Simulation summary

a bilayer of MoSiGeN4 (N-Si-N-Mo-N-Ge-N from the bottom) on WSi2N4 sliding from AbBcBbA BaAcAaB to AbBcBbA CbBaBbC stacking (registry given bottom first, anions in caps, strained to a shared lattice constant a) was studied in rev-vdW-DF2 (remark: not checked against measurements; this method probably binds layers somewhat too strongly), where its interlayer binding energy (in AbBcBbA BaAcAaB stacking) equals 26.05 meV/Å², its sliding barrier (out of AbBcBbA BaAcAaB stacking) equals 43.53 meV per unit cell, its sliding barrier per area (out of AbBcBbA BaAcAaB stacking) equals 5.852 meV/Å² and its sliding barrier (out of AbBcBbA CbBaBbC stacking) equals 0.48 meV per unit cell.
Within optB86b-vdW, a 4-layer stack of MoS2 in AbA BcB CbC BcB stacking (sites lettered from the bottom, anions in capitals) (remark: not checked against measurements; this method probably binds layers somewhat too strongly) is found to have an interlayer adhesion energy per interface of 25.30 meV Å⁻².
a 3-layer stack of MoSi2N4 in AbBcBbA BcCaCcB CaAbAaC stacking (stacking order: bottom → top, anions: uppercase) was studied in rev-vdW-DF2 (remark: not checked against measurements; this method probably binds layers somewhat too strongly), where its interlayer adhesion energy per interface equals 22.91 meV Å⁻².
Within rev-vdW-DF2, a PtSSe (S-Pt-Se from the bottom) on ZrS2 bilayer sliding from AbC AbC to AbC BcA stacking (registry given bottom first, anions in caps, strained to a shared lattice constant a) (remark: not checked against measurements; sensitive to the choice of valence shells) is found to have an AbC AbC stacking interlayer binding energy of 21.07 meV Å⁻², a sliding barrier out of AbC AbC stacking of 41.36 meV per unit cell, a sliding barrier normalized by interface area, out of AbC AbC stacking of 3.599 meV Å⁻², a barrier for layer sliding away from the AbC BcA registry of 5.26 meV per unit cell and a maximum interlayer shear stress for sliding out of AbC AbC stacking of 719 MPa.
Within optB86b-vdW, the GaSe-type Ga2SSe bilayer (upper layer Se-Ga-Ga-S, lower layer S-Ga-Ga-Se, from the bottom) sliding from AbbA BccB to AbbA CaaC stacking (stacking order: bottom → top, anions: uppercase) (remark: not checked against measurements; sensitive to the choice of valence shells) is found to have an interlayer BE of 19.00 meV Å⁻², a barrier height along the sliding path of 13.03 meV per unit cell, an activation energy per unit area for layer sliding of 1.108 meV Å⁻² and a maximum shear stress along the interlayer sliding path of 263 MPa.
Within DFT-LDA, a parallel bilayer of GaSe-type AlSe on ZrS2 sliding from AbC AbbA to AbC BccB stacking (registry given bottom first, anions in caps, strained to a shared lattice constant a) (remark: not checked against measurements; the LDA lacks long-range dispersion) is found to have an interlayer binding energy (in AbC AbbA stacking) of 11.08 meV/Å².
a 3-layer stack of WSi2N4 in AbBcBbA BcCaCcB CbBaBbC stacking (stacking order: bottom → top, anions: uppercase) was studied in optB86b-vdW (remark: not checked against measurements; this method probably binds layers somewhat too strongly), where its interlayer adhesion energy per interface equals 28.77 meV Å⁻².
Within optB86b-vdW, a parallel bilayer of H-WTe2 on PtS2 sliding from AbC AbA to AbC BcB stacking (registry given bottom first, anions in caps, strained to a shared lattice constant a) (remark: not checked against measurements; sensitive to the choice of valence shells) is found to have an interlayer binding energy (in AbC BcB stacking) of 24.42 meV/Å², a sliding barrier (out of AbC BcB stacking) of 28.04 meV per unit cell, a sliding barrier per area (out of AbC BcB stacking) of 2.590 meV/Å², a sliding barrier (out of AbC AbA stacking) of 14.40 meV per unit cell and a peak interlayer shear stress (out of AbC BcB stacking) of 554 MPa.
Within optB86b-vdW, a PtSe2/CuInP2Se6 heterostructure (monolayer on polar monolayer) (commensurate √3×√3/1×1 stack, 30° relative rotation, matching strain applied to the polar layer, its dipole moment directed away from PtSe2, which faces its copper-free side) (remark: not checked against measurements; sensitive to the choice of valence shells) is found to have an interlayer BE of 22.34 meV Å⁻² and an interlayer spacing d (between the facing atomic planes) of 2.960 Å.
a 6-layer stack of BN in Ab Bc Ab Bc Ca Bc stacking (stacking order: bottom → top, anions: uppercase) was studied in DFT-LDA (remark: not checked against measurements; the LDA lacks long-range dispersion), where its interlayer adhesion energy per interface equals 10.29 meV Å⁻².
a bilayer of GaSe-type GaInS2 (S-Ga-In-S from the bottom) on HfSe2 sliding from AbC AbbA to AbC BccB stacking (registry given bottom first, anions in caps, strained to a shared lattice constant a) was studied in r²SCAN+rVV10 (remark: not checked against measurements), where its interlayer binding energy (in AbC AbbA stacking) equals 16.38 meV/Å², its sliding energy barrier per cell from AbC AbbA stacking equals 22.53 meV per unit cell, its ΔE/A for sliding out of AbC AbbA stacking equals 1.872 meV Å⁻² and its sliding barrier out of AbC BccB stacking equals 8.59 meV per unit cell.
Within DFT-LDA, a SnSSe (Se-Sn-S from the bottom) on SnSe2 bilayer sliding from AbC AbC to AbC BcA stacking (registry given bottom first, anions in caps, strained to a shared lattice constant a) (remark: not checked against measurements; the LDA lacks long-range dispersion) is found to have an AbC AbC stacking interlayer binding energy of 13.13 meV Å⁻².
a bilayer of ZrSSe (S-Zr-Se from the bottom) on ZrSSe (Se-Zr-S from the bottom) sliding from AcB CbA to AcB AcB stacking (stacking order: bottom → top, anions: uppercase) was studied in DFT-LDA (remark: not checked against measurements; the LDA lacks long-range dispersion), where its interlayer binding energy (in AcB AcB stacking) equals 12.28 meV/Å².
Within DFT-LDA, a HfSSe/SnS2 van der Waals bilayer sliding from AbC AcB to AbC BaC stacking, upper HfSSe layer with S facing SnS2, Se facing vacuum and Hf in between (registry given bottom first, anions in caps, strained to a shared lattice constant a) (remark: not checked against measurements; the LDA lacks long-range dispersion) is found to have an interlayer binding energy per unit area for the AbC BaC stacking of 11.34 meV Å⁻².
a bilayer of GaSe-type Ga2SSe (S-Ga-Ga-Se from the bottom) on GaSe sliding from AbbA BaaB to AbbA CbbC stacking (registry given bottom first, anions in caps, strained to a shared lattice constant a) was studied in DFT-LDA (remark: not checked against measurements; the LDA lacks long-range dispersion), where its interlayer binding energy (in AbbA CbbC stacking) equals 8.64 meV/Å².
a stack of 3 WSe2 monolayers arranged AbA, BcB, CaC from bottom to top (stacking order: bottom → top, anions: uppercase) was studied in optB86b-vdW (remark: not checked against measurements; sensitive to the choice of valence shells), where its interlayer adhesion energy per interface equals 24.75 meV Å⁻².
a 0°-aligned WS2 bilayer undergoing interlayer slip from AbA-BcB to AbA-CaC stacking (with -4% biaxial strain applied, stacking notation starts at the bottom, capitals mark anions) was studied in optB86b-vdW (remark: not checked against measurements; this method probably binds layers somewhat too strongly), where its interlayer BE equals 25.60 meV Å⁻², its barrier height along the sliding path equals 12.20 meV per unit cell and its activation energy per unit area for layer sliding equals 1.523 meV Å⁻².
Within rev-vdW-DF2, a PtSSe/PtS2 van der Waals bilayer sliding from AbC AcB to AbC BaC stacking, upper PtSSe layer with S facing PtS2, Se facing vacuum and Pt in between (registry given bottom first, anions in caps, strained to a shared lattice constant a) (remark: not checked against measurements; sensitive to the choice of valence shells) is found to have an interlayer binding energy per unit area for the AbC AcB stacking of 21.57 meV Å⁻², an energy barrier to interlayer sliding away from AbC AcB stacking of 28.46 meV per unit cell, an areal sliding energy barrier out of AbC AcB stacking of 2.557 meV Å⁻², an energy barrier to interlayer sliding away from AbC BaC stacking of 26.09 meV per unit cell and an interlayer shear strength τ_s out of AbC AcB stacking of 621 MPa.
Within optB86b-vdW, an antiparallel PtS2 bilayer undergoing an interlayer translation from the AbC AcB to the AbC BaC registry (with +2% biaxial strain applied, stacking notation starts at the bottom, capitals mark anions) (remark: not checked against measurements; this method probably binds layers somewhat too strongly) is found to have an interlayer BE of 23.92 meV Å⁻², a barrier height along the sliding path of 27.06 meV per unit cell and an activation energy per unit area for layer sliding of 2.392 meV Å⁻².
a bilayer of GaSe-type GaInS2 (S-In-Ga-S from the bottom) on GaSe-type GaInS2 (S-Ga-In-S from the bottom) sliding from AbbA BaaB to AbbA CbbC stacking (sites lettered from the bottom, anions in capitals) was studied in rev-vdW-DF2 (remark: not checked against measurements; this method probably binds layers somewhat too strongly), where its interlayer binding energy (in AbbA BaaB stacking) equals 15.96 meV/Å², its sliding barrier height leaving AbbA BaaB stacking equals 15.00 meV per unit cell, its sliding barrier per area (out of AbbA BaaB stacking) equals 1.242 meV/Å² and its interlayer slip barrier out of AbbA CbbC stacking equals 13.84 meV per unit cell.
Within optB86b-vdW, an antiparallel (AP) bilayer with MgCl2 above SnS2 in the sliding transition from initial AbC AcB to final AbC BaC stacking (registry given bottom first, anions in caps, strained to a shared lattice constant a) (remark: not checked against measurements; this method probably binds layers somewhat too strongly) is found to have an interlayer binding energy per unit area for the AbC AcB stacking of 16.90 meV Å⁻², an energy barrier to interlayer sliding away from AbC AcB stacking of 11.74 meV per unit cell, an areal sliding energy barrier out of AbC AcB stacking of 1.016 meV Å⁻² and an energy barrier to interlayer sliding away from AbC BaC stacking of 11.40 meV per unit cell.
a bilayer of H-MoSTe (S-Mo-Te from the bottom) sliding from AbA BcB to AbA CaC stacking (sites lettered from the bottom, anions in capitals) was studied in optB86b-vdW (remark: not checked against measurements; rough, as the gap is nearly or fully closed; sensitive to the choice of valence shells), where its interlayer binding energy (in AbA BcB stacking) equals 27.12 meV/Å², its sliding barrier out of AbA BcB stacking equals 27.76 meV per unit cell, its sliding barrier per area (out of AbA BcB stacking) equals 2.875 meV/Å², its interlayer slip barrier from AbA CaC stacking equals 9.90 meV per unit cell and its peak interlayer shear stress (out of AbA BcB stacking) equals 679 MPa.
Within optB86b-vdW, 4L GaSe (AbbA BccB CbbC AccA stacking) (stacking order: bottom → top, anions: uppercase) (remark: not checked against measurements; sensitive to the choice of valence shells) is found to have an interlayer adhesion energy per interface of 18.68 meV Å⁻².
a ZrSSe (S-Zr-Se from the bottom) on SnS2 bilayer sliding from AbC AbC to AbC BcA stacking (registry given bottom first, anions in caps, strained to a shared lattice constant a) was studied in r²SCAN+rVV10 (remark: not checked against measurements), where its AbC AbC stacking interlayer binding energy equals 16.40 meV Å⁻², its sliding barrier out of AbC AbC stacking equals 22.00 meV per unit cell, its sliding barrier normalized by interface area, out of AbC AbC stacking equals 1.864 meV Å⁻², its barrier for layer sliding away from the AbC BcA registry equals 7.75 meV per unit cell and its maximum interlayer shear stress for sliding out of AbC AbC stacking equals 387 MPa.
a PtSSe (S-Pt-Se from the bottom) on HfS2 bilayer sliding from AbC AbC to AbC BcA stacking (registry given bottom first, anions in caps, strained to a shared lattice constant a) was studied in DFT-LDA (remark: not checked against measurements; the LDA lacks long-range dispersion), where its AbC AbC stacking interlayer binding energy equals 14.24 meV Å⁻².
monolayer PtS2 on a polar monolayer of α-In2Se3-type Ga2S3 (1×1 on 1×1 cells, the polar layer strained to fit, the polar layer's dipole towards PtS2, which lies on its fourfold side) was studied in optB86b-vdW (remark: not checked against measurements; this method probably binds layers somewhat too strongly), where its interlayer BE equals 20.98 meV Å⁻².
a bilayer of α-In2Se3-type In2S3 (fourfold side up) on α-In2Se3-type In2S3 (fourfold side down) sliding from AbBcA BaCcB to AbBcA CbAaC stacking (at +4% biaxial strain, sites lettered from the bottom, anions in capitals) was studied in DFT-LDA (remark: not checked against measurements; the LDA lacks long-range dispersion), where its interlayer BE equals 11.67 meV Å⁻².
polar α-In2Se3-type monolayer Al2Se3 covered with a monolayer of SnS2 (commensurate 1×1 on 1×1 cell with the polar layer strained, its dipole moment away from SnS2, contact on its octahedrally coordinated side) was studied in optB86b-vdW (remark: not checked against measurements; sensitive to the choice of valence shells), where its interlayer BE equals 20.39 meV Å⁻² and its interlayer spacing d (between the facing atomic planes) equals 3.080 Å.
an antiparallel bilayer of H-WTe2 on HfS2 sliding from AbC AcA to AbC BaB stacking (sites lettered from the bottom, anions in capitals, strained to a common lattice) was studied in rev-vdW-DF2 (remark: not checked against measurements; rough, as the gap is nearly or fully closed; sensitive to the choice of valence shells), where its interlayer binding energy (in AbC AcA stacking) equals 22.20 meV/Å², its sliding barrier (out of AbC AcA stacking) equals 35.04 meV per unit cell, its sliding barrier per area (out of AbC AcA stacking) equals 3.171 meV/Å², its energy barrier to interlayer sliding away from AbC BaB stacking equals 2.76 meV per unit cell and its peak interlayer shear stress (out of AbC AcA stacking) equals 581 MPa.
a bilayer of HfSSe (Se-Hf-S from the bottom) on HfSSe (S-Hf-Se from the bottom) sliding from AbC AcB to AbC BaC stacking (sites lettered from the bottom, anions in capitals) was studied in rev-vdW-DF2 (remark: not checked against measurements; sensitive to the choice of valence shells), where its interlayer BE equals 18.66 meV Å⁻², its barrier height along the sliding path equals 13.49 meV per unit cell, its activation energy per unit area for layer sliding equals 1.154 meV Å⁻² and its maximum shear stress along the interlayer sliding path equals 273 MPa.
a MoSSe homobilayer with atomic sequence S-Mo-Se-Se-Mo-S from the bottom, on the sliding pathway from AbA BcB to AbA CaC (with -2% biaxial strain applied, stacking notation starts at the bottom, capitals mark anions) was studied in rev-vdW-DF2 (remark: not checked against measurements; sensitive to the choice of valence shells), where its interlayer BE equals 22.59 meV Å⁻², its barrier height along the sliding path equals 13.68 meV per unit cell, its activation energy per unit area for layer sliding equals 1.578 meV Å⁻² and its maximum shear stress along the interlayer sliding path equals 437 MPa.